## rhombohedral CsMgN3O6 [R3]
PBEsol+D3(BJ) results
calculated band gap: 2.67 eV